Simulation summary

the gas-phase reaction ZrBr → Zr + Br; a collision-limit estimate on CCSD(T)//PBE0-D3(BJ) (remark: not checked against measurements; spin-orbit coupling is treated only roughly; a ground state's spin is unsure); log10 of an upper bound on the high-pressure rate constant in s⁻¹ (200 °C) -26.8; log10 of an upper bound on the high-pressure rate constant in s⁻¹ (300 °C) -19.6; log10 of an upper bound on the high-pressure rate constant in s⁻¹ (400 °C) -14.6
the gas-phase reaction Zn(acac)2(NHMe2) → Zn(acac)2 + HNMe2, acac: acetylacetonato; a collision-limit estimate on r2SCAN-D4//PBE0-D3(BJ) (remark: not checked against measurements; at the collision or kT/h limit); log10 of an upper bound on the high-pressure rate constant in s⁻¹ (400 °C) 13.1
gas-phase reaction [GaH2(OMe)]2 → 2 GaH2(OMe); a collision-limit estimate on PBE0-D3(BJ) (remark: not checked against measurements); log10 of an upper bound on the high-pressure rate constant in s⁻¹ (200 °C) -0.7; log10 of an upper bound on the high-pressure rate constant in s⁻¹ (300 °C) 2.8; log10 of an upper bound on the high-pressure rate constant in s⁻¹ (400 °C) 5.2
the gas-phase reaction Sb(SiMe3)3 → Sb(SiMe3)2 + SiMe3; a collision-limit estimate on ωB97M(2)//PBE0-D3(BJ) (remark: not checked against measurements); log10 of an upper bound on the high-pressure rate constant in s⁻¹ (200 °C) -10.0; log10 of an upper bound on the high-pressure rate constant in s⁻¹ (300 °C) -4.7; log10 of an upper bound on the high-pressure rate constant in s⁻¹ (400 °C) -0.9
gas-phase reaction Ge(SiH3)4 → Ge(SiH3)3 + SiH3; a collision-limit estimate on ωB97M(2)//PBE0-D3(BJ) (remark: not checked against measurements); log10 of an upper bound on the high-pressure rate constant in s⁻¹ (200 °C) -13.4; log10 of an upper bound on the high-pressure rate constant in s⁻¹ (300 °C) -7.8; log10 of an upper bound on the high-pressure rate constant in s⁻¹ (400 °C) -3.8
the gas-phase reaction BCl2(acac) → BCl(acac) + Cl, acac: acetylacetonato; a collision-limit estimate on PBE0-D3(BJ) (remark: not checked against measurements); log10 of an upper bound on the high-pressure rate constant in s⁻¹ (200 °C) -18.2; log10 of an upper bound on the high-pressure rate constant in s⁻¹ (300 °C) -12.1; log10 of an upper bound on the high-pressure rate constant in s⁻¹ (400 °C) -7.7
the gas-phase reaction SbMe2(iBu) → SbMe2 + iBu; a collision-limit estimate on r2SCAN-D4//PBE0-D3(BJ) (remark: not checked against measurements); log10 of an upper bound on the high-pressure rate constant in s⁻¹ (200 °C) -3.9; log10 of an upper bound on the high-pressure rate constant in s⁻¹ (300 °C) 0.2; log10 of an upper bound on the high-pressure rate constant in s⁻¹ (400 °C) 3.2
gas-phase reaction VF → V + F; a collision-limit estimate on ωB97M-V//PBE0-D3(BJ) (remark: not checked against measurements; a ground state's spin is unsure); log10 of an upper bound on the high-pressure rate constant in s⁻¹ (200 °C) -44.5; log10 of an upper bound on the high-pressure rate constant in s⁻¹ (300 °C) -34.1; log10 of an upper bound on the high-pressure rate constant in s⁻¹ (400 °C) -26.8